DFT results

- rearranged form of fluorinated β-Ga2O3(010), with terminal F and bridging F, recoil ejection of O from the surface, kick 50° from the outward normal at a random open azimuth to the O atom, which has 3 O-Ga bonds to the surface and lies 1.75 Å below the highest atom, 1.37 nm² cell at 0 K, one trajectory after a recoil of 12.45 eV: r2SCAN molecular dynamics E_kin,⊥ of the O atom at 6.87 fs 4.39 eV, E_kin,⊥ of the O atom at 14.79 fs 2.48 eV, E_kin,⊥ of the O atom at 25.26 fs 1.91 eV, E_kin,⊥ of the O atom at 36.03 fs 1.43 eV, E_kin,⊥ of the O atom at 48.69 fs 0.98 eV, E_kin,⊥ of the O atom at 66.17 fs 0.68 eV